r2SCAN+rVV10 gives Sr2CaInO (P4/mmm) an Im ε_inter at ħω = 0.5 eV of 5.5, an Im ε_inter at ħω = 0.75 eV of 3.3, an Im ε_inter at ħω = 1 eV of 2.4, an Im ε_inter at ħω = 1.25 eV of 3.8, an Im ε_inter at ħω = 1.5 eV of 6.9 and an Im ε_inter at ħω = 2 eV of 8.8.